Compound & Case & Method & Al-N Wiberg bond order (bond to the leaving group) & Intrinsic atomic orbital charge on the central Al [e] & Intrinsic atomic orbital charge on the leaving N [e] \\
\hline
intermediate in the aqueous cleavage of the Al-N bond of AlF2(H2O)-NHAl(OH)2(H2O) (a cluster model of AlN) by H2O2 (keeping its O-O bond) & 3 further explicit waters, etchant at 1 mol/L, a path on which the metal first binds the new group; at this point: with the bond whole and a new group other than water on the metal & ωB97M-V/SMD//B3LYP-D4 & 0.40 & 1.49 & -1.05 \\